Computed values

wurtzite magnesium selenide(112̄0) surface (P6₃mc), film 8.4 angstroms in thickness; PBEsol; average nearest-neighbour interatomic distance: 2.516 Å; film thickness measured between the outermost atomic centers: 6.670 Å; minimum nearest-neighbour distance: 2.493 Å
Ge2N2O (Cmc21), (010) surface, 5.8 Å film; PBE; average nearest-neighbour interatomic distance: 1.774 Å; film thickness measured between the outermost atomic centers: 4.383 Å; minimum nearest-neighbour distance: 1.738 Å
SnSi₂CGe₂(010) surface (Cm), film 5.5 angstroms in thickness; PBE; average nearest-neighbour interatomic distance: 2.102 Å; film thickness measured between the outermost atomic centers: 4.761 Å; minimum nearest-neighbour distance: 1.790 Å
CaPd₂Si₂(100) surface (I4/mmm), film 8.3 angstroms in thickness; PBEsol; average nearest-neighbour interatomic distance: 2.518 Å; film thickness measured between the outermost atomic centers: 6.454 Å; minimum nearest-neighbour distance: 2.369 Å
NaCdSb(010) surface (Pnma), film 4.7 angstroms in thickness; r2SCAN; average nearest-neighbour interatomic distance: 2.895 Å; film thickness measured between the outermost atomic centers: 2.446 Å; minimum nearest-neighbour distance: 2.811 Å
Ti2VN3 (I4/mmm), (001) surface, 6.3 Å film; r2SCAN; average nearest-neighbour interatomic distance: 2.029 Å; film thickness measured between the outermost atomic centers: 4.337 Å; minimum nearest-neighbour distance: 1.955 Å
Zr₂Rh₂BiSb(112̄0) surface (R3m), film 9.0 angstroms in thickness; PBE; average nearest-neighbour interatomic distance: 2.656 Å; film thickness measured between the outermost atomic centers: 7.392 Å; minimum nearest-neighbour distance: 2.540 Å
WMoS₄ (Cm), nanosheet, 2 layers thick; r2SCAN+D3(BJ); average nearest-neighbour interatomic distance: 2.401 Å; z_max − z_min of the atomic positions: 9.326 Å; average layer spacing d_avg: 6.205 Å
cobalt (Co), (001) slab, t ≈ 12 Å, outermost Co atoms replaced with Ni; PBE; average nearest-neighbour interatomic distance: 2.460 Å; z_max − z_min of the atomic positions: 10.47 Å; nearest-neighbour distance from a substitution site to the rest of the slab: 2.438 Å
NbOBrI (C2), sheet, 2 layers; PBE+D3(BJ); average nearest-neighbour interatomic distance: 2.290 Å; z_max − z_min of the atomic positions: 11.16 Å; average layer spacing d_avg: 6.946 Å
Cd₄S₃Te(112̄0) surface (R3̄m), film 7.8 angstroms in thickness; r2SCAN; average nearest-neighbour interatomic distance: 2.585 Å; film thickness measured between the outermost atomic centers: 7.293 Å; minimum nearest-neighbour distance: 2.514 Å
HfFeGe(101̄0) surface (P6̄2m), film 11.2 angstroms in thickness; PBEsol; average nearest-neighbour interatomic distance: 2.511 Å; film thickness measured between the outermost atomic centers: 9.884 Å; minimum nearest-neighbour distance: 2.331 Å
LaRu3SiSb (P-6m2), (11-20) surface, 5.7 Å film; PBEsol; average nearest-neighbour interatomic distance: 2.553 Å; film thickness measured between the outermost atomic centers: 4.592 Å; minimum nearest-neighbour distance: 2.369 Å
Sn₃C₂Ge(112̄0) surface (P3m1), film 5.7 angstroms in thickness; PBEsol; average nearest-neighbour interatomic distance: 2.083 Å; film thickness measured between the outermost atomic centers: 5.018 Å; minimum nearest-neighbour distance: 1.390 Å
bcc tantalum(111) surface, film 6.6 angstroms in thickness; PBEsol; average nearest-neighbour interatomic distance: 2.676 Å; film thickness measured between the outermost atomic centers: 5.059 Å; minimum nearest-neighbour distance: 2.529 Å
Li₄BaN₂(110) surface (I4₁/amd), film 4.1 angstroms in thickness; PBE; average nearest-neighbour interatomic distance: 1.977 Å; film thickness measured between the outermost atomic centers: 5.143 Å; minimum nearest-neighbour distance: 1.782 Å
PdAg2ZnAl4 (Amm2), (010) surface, 7.4 Å film; PBEsol; average nearest-neighbour interatomic distance: 2.583 Å; film thickness measured between the outermost atomic centers: 5.987 Å; minimum nearest-neighbour distance: 2.492 Å
tantalum pentoxide (Ta₂O₅) (Cmmm), (110)-oriented surface, film 7.4 angstroms in thickness; PBE; average nearest-neighbour interatomic distance: 1.886 Å; film thickness measured between the outermost atomic centers: 5.552 Å; minimum nearest-neighbour distance: 1.832 Å
ZrHfO₄(001) surface (P2/c), film 7.9 angstroms in thickness; PBEsol; average nearest-neighbour interatomic distance: 2.050 Å; film thickness measured between the outermost atomic centers: 6.270 Å; minimum nearest-neighbour distance: 2.042 Å
niobium oxide diiodide (NbOI₂) (C2), nanosheet, 3 layers thick; r2SCAN+D3(BJ); average nearest-neighbour interatomic distance: 2.332 Å; z_max − z_min of the atomic positions: 19.47 Å; average layer spacing d_avg: 7.439 Å
tantalum phosphide (TaP) (P6̄m2), (112̄0)-oriented surface, film 11.6 angstroms in thickness; PBE; average nearest-neighbour interatomic distance: 2.511 Å; film thickness measured between the outermost atomic centers: 10.13 Å; minimum nearest-neighbour distance: 2.470 Å
Cu₂HfP₂(0001) surface (P3̄m1), film 18.3 angstroms in thickness; PBEsol; average nearest-neighbour interatomic distance: 2.330 Å; film thickness measured between the outermost atomic centers: 15.83 Å; minimum nearest-neighbour distance: 2.189 Å
ZrVSe₄(010) surface (Pc), film 12.6 angstroms in thickness; PBEsol; average nearest-neighbour interatomic distance: 2.510 Å; film thickness measured between the outermost atomic centers: 12.10 Å; minimum nearest-neighbour distance: 2.354 Å
InGaNAs(112̄0) surface (P3m1), film 7.4 angstroms in thickness; PBE; average nearest-neighbour interatomic distance: 2.171 Å; film thickness measured between the outermost atomic centers: 6.943 Å; minimum nearest-neighbour distance: 1.924 Å
theta-alumina(100) surface, film 22.9 angstroms in thickness; PBEsol; average nearest-neighbour interatomic distance: 1.798 Å; film thickness measured between the outermost atomic centers: 21.17 Å; minimum nearest-neighbour distance: 1.759 Å
double perovskite Ba₂LiOsO₆(110) surface, film 5.7 angstroms in thickness; PBEsol; average nearest-neighbour interatomic distance: 2.029 Å; film thickness measured between the outermost atomic centers: 5.127 Å; minimum nearest-neighbour distance: 1.789 Å
WMoS₃Se (Cm), nanosheet, layer number N = 1; r2SCAN+D3(BJ); average nearest-neighbour interatomic distance: 2.420 Å; z_max − z_min of the atomic positions: 3.268 Å; cell parameter a: 3.206 Å; b-axis length: 5.546 Å
PtNi₃Al₄(100) surface (Cmmm), film 5.8 angstroms in thickness; PBEsol; average nearest-neighbour interatomic distance: 2.422 Å; film thickness measured between the outermost atomic centers: 5.426 Å; minimum nearest-neighbour distance: 2.387 Å
Tl₂As₂TiS₆(101̄0) surface (P3̄), film 17.2 angstroms in thickness; PBE; average nearest-neighbour interatomic distance: 2.411 Å; film thickness measured between the outermost atomic centers: 15.63 Å; minimum nearest-neighbour distance: 2.205 Å
Cs₄PdNiSb₄(010) surface (C2/m), film 7.6 angstroms in thickness; PBEsol; average nearest-neighbour interatomic distance: 2.934 Å; film thickness measured between the outermost atomic centers: 5.444 Å; minimum nearest-neighbour distance: 2.497 Å
ReTe2 (Pa-3), (001) surface, 13.1 Å film; PBE; average nearest-neighbour interatomic distance: 2.650 Å; film thickness measured between the outermost atomic centers: 11.44 Å; minimum nearest-neighbour distance: 2.621 Å
PbSnSSe(112̄0) surface (R3m), film 6.3 angstroms in thickness; PBEsol; average nearest-neighbour interatomic distance: 2.641 Å; film thickness measured between the outermost atomic centers: 4.121 Å; minimum nearest-neighbour distance: 2.423 Å